Simulation summary

compound & space group & case & functional & result \\
\hline
Ta$_2$NbIr & P4/mmm & - & LDA+SOC & density of states within about 0.2 eV of the Fermi energy 0.695 states/eV per atom; mean Fermi speed 4.096 10⁵ m/s \\
Mg2ZrAu4Ge & P4/mmm & on the lattice of Mg2ZrRh4Ge & rVV10 & density of states within about 0.2 eV of the Fermi energy 0.438 states/eV per atom \\
YMnCo$_4$ & F$\bar{4}$3m & - & LDA+U+SOC & density of states within about 0.2 eV of the Fermi energy 1.375 states/eV per atom; maximum atom-resolved spin moment 3.463 μB; largest absolute orbital contribution to an atom's magnetic moment 0.092 μB \\
ScHfZr3 & Cm & - & optB86b-vdW & density of states within about 0.2 eV of the Fermi energy 1.446 states/eV per atom \\
W$_6$MoRh & Cmmm & - & HISS & density of states within about 0.2 eV of the Fermi energy 0.485 states/eV per atom \\
4H hexagonal Ag & - & +2% biaxial strain in the (0001) plane & LDA & density of states within about 0.2 eV of the Fermi energy 0.268 states/eV per atom; mean Fermi speed 13.51 10⁵ m/s; average in-plane stress (tensile positive) 3.910 GPa \\
ZrRhNiZn & F$\bar{4}$3m & - & r²SCAN-L & density of states within about 0.2 eV of the Fermi energy 0.753 states/eV per atom; mean Fermi speed 3.779 10⁵ m/s \\
ZrTi$_2$MoGe$_2$ & P4mm & - & PBEsol & density of states within about 0.2 eV of the Fermi energy 0.639 states/eV per atom; G$_{VRH}$ 72.01 GPa; E$_{VRH}$ 187.8 GPa; elastic constant C$_{11}$ 215.6 GPa; elastic constant C$_{12}$ 151.5 GPa; elastic constant C$_{13}$ 99.54 GPa \\
beta-MnB & - & -2% biaxial strain in the (100) plane & TM & density of states within about 0.2 eV of the Fermi energy 0.464 states/eV per atom; spin polarization P close to the Fermi level 32.79 %; maximum atom-resolved spin moment 1.980 μB \\
A15 V$_3$Al & - & - & WC & density of states within about 0.2 eV of the Fermi energy 1.905 states/eV per atom; maximum atom-resolved spin moment 0.000 μB \\
V$_2$Ga & I4/mmm & on the lattice of V2Al & r²SCAN+D3(BJ) & density of states within about 0.2 eV of the Fermi energy 0.785 states/eV per atom; mean Fermi speed 3.084 10⁵ m/s; Drude ħω_p (rms average over x, y and z) 4.122 eV; unscreened plasma energy in the basal plane 4.823 eV; product of resistivity and electron mean free path, averaged over directions 10.34 10⁻¹⁶ Ω m²; (ρλ)_ab 7.503 10⁻¹⁶ Ω m² \\
Sc$_2$N & P$\bar{3}$m1 & - & vdW-DF-cx & density of states within about 0.2 eV of the Fermi energy 0.952 states/eV per atom; mean Fermi speed 2.400 10⁵ m/s \\
CSi$_2$ & Imm2 & - & HSE06 & density of states within about 0.2 eV of the Fermi energy 0.115 states/eV per atom \\
TaVN$_2$ & Pmm2 & - & BLYP & density of states within about 0.2 eV of the Fermi energy 0.102 states/eV per atom \\
Sb$_3$GaS$_4$Te$_2$ & Cm & - & HISS & density of states within about 0.2 eV of the Fermi energy 0.217 states/eV per atom \\
Ti$_2$AuNi$_3$Al$_2$ & P$\bar{4}$m2 & - & r²SCAN & density of states within about 0.2 eV of the Fermi energy 0.756 states/eV per atom \\